DFT results

## triclinic TiP3N6 (P1)
r2SCAN+rVV10 results
largest atomic moment: 0.75 μB
magnetisation: 0.11 T
lead of parallel spins over the best other order: 2 meV per magnetic atom

## orthorhombic NiCo2V3Si3 (Amm2)
r2SCAN meta-GGA results
largest atomic moment: 1.56 μB
magnetisation: 0.00 T
size of the spin polarisation at Fermi level: 0.00 %
lead of parallel spins over the best other order: -14 meV per magnetic atom